Computed values

Formula & Space group & System & Method & Remark & Energy relative to its best terrace site [eV] \\
\hline
Cu & #225 & adsorbed atomic I on the (111) surface, unreconstructed vicinal (332), close-packed B-type steps (triangular microfacet), terrace width 11.7 Å, one I per 7.6 Å of step length, I at a step site bound to 2 step-edge, 2 terrace and 1 step-foot Cu & r2SCAN+rVV10 on rescaled PBEsol geometries & not checked against measurements & -0.04 \\